Calculated properties

aqueous cleavage of the Ge-H bond of GeH3-H by HF2⁻ with NH4⁺, microsolvated by 3 additional H2O, c(preassociated etchant) = 1 mol/L, direct path without an adduct / ωB97M-V/C-PCM//B3LYP-D4 (remark: this method missed its lab check) / reactant-complex free energy at 25 °C, referenced to the free reactants: 39.4 kJ/mol / transition-state Gibbs energy with respect to the separated reactants at 25 °C (Ge-F bond forming, Ge-H bond breaking, hydrogen transfer): 129.7 kJ/mol / ΔG(separated reactants → product complex) at 25 °C: 17.4 kJ/mol
the aqueous cleavage of the B-O bond of B(OH)2-OSi(OH)3 (a cluster model of borosilicate glass) by HF, 4 further explicit waters, etchant at 1 mol/L, associative path / ωB97M-V/C-PCM//B3LYP-D4 (remark: this method missed its lab check) / reactant-complex free energy at 25 °C, referenced to the free reactants: 29.6 kJ/mol / Gibbs free energy of the first transition state (B-F bond formation) relative to the separated reactants at 25 °C: 56.7 kJ/mol / free energy of intermediate 1 (adduct) at 25 °C with respect to the separated reactants: 28.1 kJ/mol / ΔG‡(TS2, H transfer) measured from the separated reactants at 25 °C: 41.5 kJ/mol / ΔG of the second intermediate vs. separated reactants (adduct, 25 °C): 33.6 kJ/mol / TS3 free energy vs. free reactants (B-O bond rupture, 25 °C): 38.1 kJ/mol
the aqueous cleavage of the Si-C bond of Si(OH)3-CH2OH (a cluster model of a low-k film, as made or after a plasma) by HF2⁻, 3 further explicit waters, etchant at 1 mol/L, associative path / DLPNO-CCSD(T)/CBS//B3LYP-D4 plus ωB97M-V/SMD solvation (remark: this method missed its lab check) / reactant-complex free energy at 25 °C, referenced to the free reactants: 11.6 kJ/mol
reaction in which OH⁻ cleaves the B–O bond of the borosilicate glass model fragment B(OH)2-OSi(OH)3 in an aqueous medium, associative path, 1 extra explicit water, 1 M etchant / ωB97M-V/SMD//B3LYP-D4 (remark: this method missed its lab check; with so few waters the separated reactants lie too high, so the etchant seems too reactive) / reactant-complex free energy at 25 °C, referenced to the free reactants: -42.9 kJ/mol / free energy of TS1 with respect to the isolated reactants at 25 °C (B–O formation with 2 H transfers): -6.5 kJ/mol / Gibbs free energy of the intermediate (adduct) relative to the separated reactants at 25 °C: -52.8 kJ/mol / ΔG of TS2 vs. separated reactants (B–O cleavage, 25 °C): -5.1 kJ/mol / ΔG(separated reactants → product complex) at 25 °C: -48.8 kJ/mol